Computed values

When a vanadium substitutional on Si in 4H-silicon carbide (most favourable atomic arrangement for each defect charge) is calculated with HSE06 (remark: not checked against measurements), the change in formation energy at a hydrostatic volume change of -1.5% (charge +1, Fermi level at the valence band top) is 41 meV, the change in formation energy at a hydrostatic volume change of +1.5% (charge +1, Fermi level at the valence band top) is -40 meV, the change in formation energy at -2% biaxial strain in the (001) plane (charge +1, Fermi level at the valence band top) is 178 meV, the change in formation energy at +2% biaxial strain in the (001) plane (charge +1, Fermi level at the valence band top) is -40 meV, the change in formation energy at -1% strain under uniaxial stress along [100] in the most favourable orientation (charge +1, Fermi level at the valence band top) is 87 meV and the change in formation energy at +1% strain under uniaxial stress along [100] in the most favourable orientation (charge +1, Fermi level at the valence band top) is 10 meV.
We ran r²SCAN molecular dynamics on a recoiling W atom in WS2 (2H polytype, bonded to 6 S, 150-atom cell at 0 K, at r2SCAN+rVV10's lattice, kicked about 3° off the line of one of its bonds, towards that neighbour, 3° from pointing at a bonded neighbour, 130° from the c axis, on a line that passes 0.1 Å from the S atom 2.4 Å ahead) (remark: not checked against measurements; from the kinematics of one head-on collision with a free atom) and found that its minimum Xe ion energy to give the threshold recoil (for any lasting damage) is 26.7 eV and its minimum electron energy to give the threshold recoil (for any lasting damage) is 1070 keV.
When an O atom (bonded to 4 In; 3.48 Å from the defect) at an O vacancy holding one H (charge -1; as H on metal; the missing O was bonded to 4 In; nearest metals In at 2.0 Å, In at 2.3 Å, In at 2.3 Å, In at 2.3 Å and In at 3.6 Å) in amorphous ternary oxide containing indium and gallium in a mole ratio of 3 to 1 is calculated with r2SCAN (remark: not checked against measurements; a learned potential made the glass; it may ionize in a larger cell; metals trap two of the electrons, and in HSE06 such forms are almost never as stable as charge +1; without the cell's charged background, about 0.2 eV higher per unit of positive charge; with the core hole its sign may differ), the initial-state O 1s binding-energy shift (relative to its element's mean in the defect-free film) is -0.04 eV and the initial-state O 1s binding-energy shift (relative to the same atom without the defect) is 0.07 eV.
We ran r2SCAN on an O atom (bonded to 1 Ga and 2 Zn; 1.69 Å from the defect) at interstitial H (charge -1; as a hydroxyl; nearest metals Zn at 2.3 Å, Zn at 2.4 Å, Zn at 2.6 Å, Ga at 2.6 Å and Zn at 2.6 Å) in amorphous ternary oxide containing gallium and zinc in a mole ratio of 1 to 5 (remark: not checked against measurements; a learned potential made the glass; metals trap two of the electrons, and in HSE06 such forms are almost never as stable as charge +1; includes a lasting rearrangement of the glass; without the cell's charged background, about 0.2 eV higher per unit of positive charge; with the core hole its sign may differ) and found that its initial-state O 1s binding-energy shift (relative to its element's mean in the defect-free film) is -0.41 eV and its initial-state O 1s binding-energy shift (relative to the same atom without the defect) is 0.12 eV.
We ran PBE0-D3(BJ) on r²SCAN+rVV10 geometries on one Kr atom in MgAl2O4 (amorphous) (at one cell's bottleneck, in a ring of 4 Al, 2 Mg and 6 O atoms, centred 1.55 Å from the nearest atom of the undisturbed glass, closest contact Kr to Al 2.59 Å) (remark: not checked against measurements; a learned potential made the glass; bonds of the glass change; a lower path may be missing) and found that its barrier to permeation (highest point of the easiest path through the glass, relative to the free gas) is 5.04 eV and its barrier to diffusion (highest point of the easiest path through the glass, relative to the lowest site) is 4.12 eV.
We ran r2SCAN on an ordered alloy with Li on 1 of 16 W sites in W (Im-3m) (neutral W15Li cell of symmetry Pm-3m, in tension along [100], other stresses relaxed) and found that its transverse strain (perpendicular to the load and to [010], at 1% tensile strain) is -0.3 %, its transverse strain (perpendicular to the load and to [010], at 2.5% tensile strain) is -0.7 %, its transverse strain (perpendicular to the load and to [010], at 5% tensile strain) is -1.4 %, its transverse strain (perpendicular to the load and to [010], at 7.5% tensile strain) is -2.1 %, its transverse strain (perpendicular to the load and to [010], at 10% tensile strain) is -2.8 % and its transverse strain (perpendicular to the load and to [010], at 12.5% tensile strain) is -3.7 %.
We ran rev-vdW-DF2 on the reaction Ti(CH3CH(CH3)O)2* → Ti(CH3CH(CH2)O)(CH3CH(CH3)O)* + H* on Si/Ti-terminated Ti5Si3(0001) (remark: the program warned about an electronic state) and found that its C-H distance in the transition state (breaking bond) is 1.46 Å, its magnitude of the transition state's imaginary frequency (rigid slab) is 1149 cm-1, its net Bader charge on the adsorbate in the transition state is -0.54 e and its zero-point correction to the forward barrier is -0.18 eV.
When lithium fluoride (Fm-3m) (stretched along [111], otherwise unconstrained) is calculated with r2SCAN, the true tensile stress (at 1% tensile strain) is 1.70 GPa, the true tensile stress (at 2.5% tensile strain) is 4.03 GPa, the true tensile stress (at 5% tensile strain) is 7.78 GPa, the true tensile stress (at 7.5% tensile strain) is 11.5 GPa, the true tensile stress (at 10% tensile strain) is 14.9 GPa and the true tensile stress (at 12.5% tensile strain) is 17.9 GPa.
When a Co_Y center in cubic yttria (Y site in a shell of 6 O, mean radius 2.28 Å, charge states +3 and +2 with net moments of 5 μB and 6 μB respectively) is calculated with HSE06 (remark: the same atoms are lower as another defect; may be a broken-symmetry spin state; the spin is unsure; such values missed their lab check), the effective phonon energy (charge +3, along the +3/+2 configuration coordinate) is 31 meV, the relaxation energy (charge +2, from the geometry of charge +3) is 1.18 eV, the Huang Rhys factor (charge +2, from the geometry of charge +3) is 31 and the effective phonon energy (charge +2, along the +3/+2 configuration coordinate) is 33 meV.
When the reaction O-H* + Zr(NMe2)4 → O-Zr(NMe2)3* + HNMe2 (first ligand exchange) on Ge(100)-(2×1) with one OH and one H per dimer, all OH on the same side of the dimer row (1.28 nm² surface cell) is calculated with HSE06-D3(BJ)//r²SCAN+rVV10 (remark: r2SCAN+rVV10 missed its lab check on barriers; no saddle was found; the barrier from the intact adsorbed state is unknown), the overall barrier (largest rise from any state to a later one, desorption included) is 0.88 eV.
When the reaction Si-Si + CH3OH → Si-OCH3 + H-Si of one molecule with one Si-Si bond in hydrogenated amorphous silicon, with 10% H (modelled as H12Si108) (at one 2.47 Å bond picked for a low transition state, with the attacked Si bonded to 4 Si, and the leaving Si to 4 Si at angles of 102°, 104° and 135° to the bond) is calculated with r²SCAN+rVV10 (remark: a learned potential made the glass; other bonds change too; some cells of the glass have a lower form), the zero-point correction to the energy of the molecule beside the bond before it reacts (relative to the free gas and the empty glass) is 0.08 eV.
When the ligand transfer F* + Si(CH3)3(NMe2) → NMe2* + SiF(CH3)3, which hands NMe2 to a top Hf atom (originally bonded to 5 F and 3 O) on fluorinated monoclinic HfO2(-111) surface at a F coverage of 18.3 nm⁻² (1.31 nm² surface cell) is calculated with ωB97M-V//r²SCAN+rVV10 (remark: not checked against measurements; the starting site has a lower form; the surface is metastable, as it has a lower form), the adsorption energy before reaction (negative if bound) is -0.70 eV, the reaction energy (from the separated reactants to the separated products) is 0.20 eV, the reaction energy (from the separated reactants to the adsorbed products, before desorption) is -0.21 eV, the desorption energy of the gaseous product is 0.42 eV and the reaction energy (from the separated reactants to the separated products, in the surface's lowest form found) is 0.01 eV.
We ran r²SCAN on r²SCAN+rVV10 geometries on a surface Ge atom (bonded to Si and 2 Ge, and to Mo of the adsorbate; 0.5 Å below the adsorbate-free surface's top heavy atom) beside intact adsorbed MoO2Cl2 on Si0.5Ge0.5(100)-p(2×2) (clean, asymmetric-dimer model) (surface coverage 0.82 nm⁻²) (remark: one random arrangement of the alloy; at best metastable, as a reacted form is lower) and found that its Bader charge of Ge (ground state) is -0.12 e and its Bader charge of Ge (with the core hole, counting its charge) is -0.56 e.
We ran transition-state theory on PBEsol with r²SCAN+rVV10's prefactor on Al/Nb(100) (single adatom) (remark: the same calculation in r2SCAN+rVV10 missed its lab check on barriers) and found that its rate per path of hopping in the easiest direction (25 °C) is 2.9e-07 s⁻¹, its rate per path of hopping in the easiest direction (100 °C) is 0.0023 s⁻¹, its rate per path of hopping in the easiest direction (250 °C) is 63 s⁻¹ and its rate per path of hopping in the easiest direction (400 °C) is 18000 s⁻¹.
When an O atom (bonded to 3 In and 1 Ga; 2.61 Å from the defect) at interstitial H (charge -1; as a hydroxyl; nearest metals Ga at 2.5 Å, In at 2.5 Å, In at 2.9 Å, In at 2.9 Å and Ga at 2.9 Å) in amorphous ternary oxide containing indium and gallium in a mole ratio of 2 to 1 is calculated with r2SCAN (remark: not checked against measurements; a learned potential made the glass; metals trap two of the electrons, and in HSE06 such forms are almost never as stable as charge +1; includes a lasting rearrangement of the glass; without the cell's charged background, about 0.2 eV higher per unit of positive charge; with the core hole its sign may differ), the initial-state O 1s binding-energy shift (relative to its element's mean in the defect-free film) is -0.08 eV and the initial-state O 1s binding-energy shift (relative to the same atom without the defect) is -0.23 eV.
We ran binary-encounter-Bethe (BEB) theory on Hartree-Fock orbitals with an ωB97M-V threshold on gaseous SiH(NH2)2 (name: diamidohydridosilicon) (remark: this method missed its lab check) and found that its peak total electron-impact ionization cross section is 8.86 Å².
When a Zn atom (bonded to 4 O; 3.55 Å from the defect) at an O vacancy holding one H (charge +1; as H on metal; the missing O was bonded to 2 In and 2 Zn; nearest metals Zn at 1.9 Å, Zn at 2.2 Å, In at 2.4 Å, In at 2.4 Å and Zn at 3.1 Å) in amorphous In-Zn oxide (In:Zn = 1:3) is calculated with HSE06 on r²SCAN geometries (remark: such values missed their lab check; a learned potential made the glass), the quadrupole coupling C_Q of ⁶⁷Zn is 12.4 MHz.
We ran r2SCAN on an O atom (bonded to 3 Ga; 2.01 Å from the defect) at an O vacancy with one H 2.1 Å away (charge -1; as H on metal; the missing O was bonded to 3 Ga; the metals nearest to the vacant site are Ga at 1.5 Å, Ga at 1.6 Å, Ga at 2.1 Å, Ga at 3.2 Å and Zn at 3.3 Å) in amorphous ternary oxide containing gallium and zinc in a mole ratio of 5 to 1 (remark: such values missed their lab check; a learned potential made the glass; metals trap two of the electrons) and found that its quadrupole coupling C_Q of ¹⁷O is 3.05 MHz and its field-gradient asymmetry η is 0.25.
We ran PBE0-D3(BJ)//ωB97X-D3(BJ) on the gas-phase dissociative ionization e⁻ + NbF5(SMe2) → NbF4(SMe2) + F⁺ + 2 e⁻ (remark: not checked against measurements) and found that its thermochemical threshold energy at 0 K is 22.66 eV.
We ran LC-ωPBE-D3(BJ)/SMD//B3LYP-D4 on the wet-chemical oxidation of the Si-H bond in a Si(SiH3)3-H cluster representing silicon by aqueous HO2⁻ (1 additional explicit water molecule(s), etchant 1 mol/L, stepwise oxidation) (remark: this method missed its lab check; with so few waters the separated reactants lie too high, so the etchant seems too reactive) and found that its Gibbs energy of the reactant complex relative to the separated reactants (25 °C) is 35.0 kJ/mol, its Gibbs energy of the intermediate relative to the separated reactants (adduct, 25 °C) is 22.9 kJ/mol, its Gibbs energy of the second transition state relative to the separated reactants (H-O forms, Si-H breaks and O-O breaks, 25 °C) is 112.8 kJ/mol and its Gibbs energy of the product complex relative to the separated reactants (25 °C) is -405.4 kJ/mol.
We ran ωB97M-V/SMD//B3LYP-D4 with 12 explicit outer waters plus a DLPNO-CCSD(T) correction found without them on the complexation equilibrium [InI(H2O)5]²⁺ + I⁻ ⇌ [InI2(H2O)4]⁺ + H2O in water (remark: the same calculation in ωB97M-V/SMD missed its lab check; the method's mean absolute error on like measurements is 2.3 log units) and found that its log10 of the binding constant at 25 °C is 0.3.
We ran collision-limit rate theory on PBE0-D3(BJ)//ωB97X-D3(BJ) on the ligand-exchange pathway from CuI + AlH(CH3)2 to CuH + Al(CH3)2I in the gas phase (remark: not checked against measurements; no saddle was found, and the real rate may be far lower; the pair may be trapped as a complex) and found that its log10 of an upper bound on the rate constant in cm³ molecule⁻¹ s⁻¹ (100 °C, high-pressure limit) is -10.1, its log10 of an upper bound on the rate constant in cm³ molecule⁻¹ s⁻¹ (200 °C, high-pressure limit) is -10.1, its log10 of an upper bound on the rate constant in cm³ molecule⁻¹ s⁻¹ (300 °C, high-pressure limit) is -10.0 and its log10 of an upper bound on the rate constant in cm³ molecule⁻¹ s⁻¹ (400 °C, high-pressure limit) is -10.0.
When the reactant complex of the gas-phase silylation Hf(N(CH3)2)3Cp + SiH4 → Hf(N(CH3)2)2(SiH3)Cp + HN(CH3)2 (multiplicity: singlet) is calculated with r²SCAN-D4//ωB97X-D3(BJ) (remark: not checked against measurements), the enthalpy at 298 K relative to the separated reactants is -3.4 kJ/mol.
When an ordered monolayer of the carboxylic acid C8H8O2 (R-COOH → RCOO* + H*, R = benzyl, H* on a surface anion) on bare wurtzite ZnO(10-10) is calculated with r²SCAN+rVV10 on rev-vdW-DF2 geometries (remark: not checked against measurements; a small difference, which magnifies errors), the reaction energy per added molecule (on going from 2.39 to 2.98 per nm², negative if favourable) is -2.1 eV and the reaction energy per added molecule (on going from 2.98 to 3.98 per nm², negative if favourable) is -2.0 eV.